[DFT-r2SCAN] Ti3Cu4Al in Pmm2: a = 3.020 Å, cell length b = 6.191 Å, lattice constant c = 5.913 Å
[AM05] CuAu-I-type PtMn, Ta_Mn, 1/16 substitution: near-E_F spin polarization = -5.55 %, total spin moment m_s of the cell = 4.056 μB, largest atomic spin magnetic moment = 3.488 μB
[DFT-HSE06] WMo3Se4Te4 in Pmm2, neutral W-on-Se antisite (next to 2 Mo and 1 W), 24-atom cell, from the pure elements (remark: doubtful: it includes the strain energy of another functional's geometry): formation energy = 6.02 eV
[MACE-MPA-0 (machine-learned potential)] Ni₃Cu₄ in I4/mmm, neutral V_Ni (next to 8 Cu and 4 Ni), nickel-rich, 35 atoms/cell: formation energy = 1.19 eV
[DFT (LDA)] Sc₃BiTe₂ in I4/mmm, (1 1 0) surface plane, 11.7 Å thick: DOS near E_F (about ±0.2 eV) = 0.700 states/eV per atom
[PET-OMAD-S (machine-learned potential)] Nb₃Se in Pm3̄n: isotropic Poisson ratio (VRH) = 0.284, longitudinal sound speed in the polycrystalline material = 5.473 km s⁻¹, S-wave velocity of the polycrystalline material = 3.007 km s⁻¹, Debye temperature from elastic wave velocities = 391.1 K
[PBEsol+DMFT] clinopyroxene CoGeO₃, neutral Ge_Co (site 2 of 2), 40-atom host supercell: largest long-lived d-shell local moment in the paramagnetic state = 2.886 μB, largest instantaneous d-electron local moment = 2.907 μB
[MS1] Co₂CuAl₃ in P4/mmm, (1 0 1) surface plane, 8.1 Å thick (remark: doubtful: the cells may be in different spin or electronic states, so their differences needn't come from the stated change): DOS near E_F (about ±0.2 eV) = 0.328 states/eV per atom
[r2SCAN+D4] HgZn₃S₃Te in P3m1, Se_Te, 1/4 substitution: calculated largest energy gap near the Fermi level = 0.462 eV, calculated E_LUMO − E_HOMO = 0.462 eV
[PET-OMat-S (machine-learned potential)] Ta2NbW2Mo4 in C2/m: V/N = 16.6 Å³ per atom
[DFT-r2SCAN] Fe8N in I4/mmm, (101) surface, 8.3 Å film: magnetic moment per atom = 2.47 μ_B/atom
[OFR2] Pd₂Sn₄Sb in R3̄m: DOS near E_F (about ±0.4 eV) = 0.450 states/eV per atom
[HSE12s] TaIr3 in R-3m, (0001) surface, 11.1 Å film (remark: doubtful: it includes the strain energy of another functional's geometry): surface energy γ = 3.09 J m⁻²
[DFT-PBEsol] Ti₃Co₂Al in P4/mmm: DOS near E_F (about ±0.2 eV) = 1.000 states/eV per atom, near-E_F spin polarization = 9.78 %, largest atomic spin magnetic moment = 0.225 μB
[DFT-r2SCAN] Rh₂Si in Pnma, (0 1 0) surface plane, 7.8 Å thick: avg. NN distance r_NN = 2.378 Å, z_max − z_min of the slab's atomic positions = 5.971 Å, closest atom–atom distance = 2.352 Å
[optB86b-vdW] Y₂CN₂O₂ in P3̄m1: calculated minimum vertical band gap = 3.892 eV